{"formula": "Mo2SeTe3", "sg": "No. 156", "case": "+0.8% [0001] uniaxial strain", "xc": "GLLB-SC", "calculated band gap [eV]": 1.03}
{"formula": "Cd3CTe", "sg": "No. 47", "xc": "LDA (VWN)", "density of states within about 0.2 eV of the Fermi level [states/eV per atom]": 0.255}
{"formula": "ZnPb3O4", "sg": "I4mm", "xc": "optB88-vdW", "remark": "without LO-TO splitting", "highest zone-center phonon [cm⁻¹]": 516}
{"formula": "NbWO4", "sg": "No. 65", "xc": "LAK", "density of states within about 0.2 eV of the Fermi level [states/eV per atom]": 0.471}
{"formula": "K2ZrO3", "sg": "Pnma", "case": "+2.25% shear strain between [001] and [010]", "xc": "DFT-PBEsol", "electron effective mass [electron masses]": 0.52}
{"formula": "HfSi3O8", "sg": "No. 10", "xc": "DFT-PBE", "mean distance from the Hf site to its 6 nearest neighbours [Å]": 2.053}
{"formula": "CaCdBr4", "sg": "P2/m", "xc": "PBE+D3(BJ)", "lowest optical phonon at the zone centre (negative if imaginary) [cm⁻¹]": 48.20, "mean electronic relative permittivity": 3.692}
{"formula": "Ga3InAs4", "sg": "No. 38", "case": "(001)-plane biaxial strain: +3%", "expt.": "In0.25Ga0.75As (alloy, F-43m): band gap 1.18 eV (film, strained on GaAs, optical measurement)", "xc": "B3PW91", "calculated smallest direct gap [eV]": 0.668}